First-principles data

1. Si$_{0.5}$Ge$_{0.5}$(100) with every Si–Ge dimer saturated by OH (on Si) and H (on Ge), adjacent dimers in a row oppositely oriented, C atom (in C4F6; bonded to 2 F and C, and to Si of the surface) of reacted hexafluorobutadiene (inserted into a surface Ge-Si bond), areal coverage of 0.82 per square nanometer: HSE06 ΔSCF on r2SCAN+rVV10 geometries (remark: its lab check passed, but had no case like this; one random arrangement of the alloy; other products may be lower) C 1s binding energy (referenced to the vacuum level of the adsorbate-free surface, calibrated to one measured line) 293.33 eV
2. InAlP2 (space group P-4m2), Mg on In's site: hybrid DFT (HSE06) (remark: not checked against measurements) highest stable defect charge state 0.00 e, lowest stable net charge -1 e